Formula, Space group, Functional, Result
MnHClF2, P21/m, r²SCAN+U+rVV10, hole effective mass along b 2.9 mₑ; effective hole mass along a direction tilted 8° from the c axis 9.4 mₑ; hole eff. mass (8° from bc-plane normal) 34 mₑ
As2 Ba1 Mg2, No. 139, r²SCAN+rVV10, in-plane (ab) hole effective mass 0.99 mₑ; mh* (∥ c) 0.29 mₑ
Ba2 Ca1 Co8 O14 Y1, No. 1, r²SCAN+U, hole effective mass along a direction 5° from [1−10] 9.1 mₑ
Cs4Rb2ZnFeO5, Cm, r²SCAN+U, hole effective mass along [101] 15 mₑ
Cl6 Cs2 Cu1 I1, No. 139, r²SCAN+rVV10, in-plane (ab) hole effective mass 0.35 mₑ; mh* (∥ c) 8.3 mₑ
C10H18O2, No. 5, r²SCAN+rVV10, hole effective mass along a direction 20° from [101] 9.1 mₑ; hole effective mass along b 26 mₑ
ordered Sr0.8Ca0.2S, No. 139, r²SCAN+rVV10, in-plane (ab) hole effective mass 0.91 mₑ; mh* (∥ c) 1.1 mₑ
Mg1 Na6 O4, No. 186, DFT-r2SCAN, in-plane (ab) hole effective mass 33 mₑ; mh* (∥ c) 6.4 mₑ